Computed values

## FeRhNi2 intermetallic in P4/mmm, tetragonal
DFT-LDA results
magnetization M: 1.2 Bohr magnetons per atom

## barium lanthanum sulfide (BaLa5S8) in I-4, tetragonal
SevenNet-0 (machine-learned potential) results
formation energy from the elements: -2.2 eV atom⁻¹